Formula	Space group	Case	Method	Remark	Result
AgLu2AsSe2	I-4m2, tetragonal	-	DFT (PBEsol)	-	c13 48.44 GPa; c33 50.62 GPa; c44 6.54 GPa; Hill-averaged Poisson ratio 0.441; longitudinal sound velocity v_l (polycrystalline) 3.032 km s⁻¹; speed of sound (shear waves, polycrystal) 0.986 km s⁻¹
LiMgInO3	Imm2, orthorhombic	-	hybrid DFT (HSE06)	-	calculated lowest direct band-gap energy E_dir 4.506 eV
TiIrMgAl	F-43m	-	DFT (PBEsol)	-	calculated lowest direct band-gap energy E_dir 1.288 eV
RbNaLiSb	R3m, rhombohedral	-	mBEEF	-	calculated band-gap energy 0.72 eV
LiHfNO	Pmmn, orthorhombic	-	DFT (r2SCAN)	doubtful	directional harmonic mean hole mass ⟨1/m_h*⟩⁻¹ 0.428 m₀
LaCoPoO6	P312, trigonal	-	DFT (r2SCAN)	-	unit-cell edge length a 5.191 Å; c-axis length 5.251 Å; mass density 6.813 g/cc; mean nearest-neighbour distance 1.979 Å; shortest La–X distance (X in the first shell) 2.447 Å; maximum first-shell bond length around lanthanum 2.447 Å
MgGa2HfO6	R3, rhombohedral	under uniaxial strain of +2.4% in the [11-20] direction	DFT (r2SCAN)	-	atomic volume 10.6 Å^3/atom
Rb4OSe	P4/mmm	-	r2SCAN+D4	-	ΔH_f -1.09 eV per atom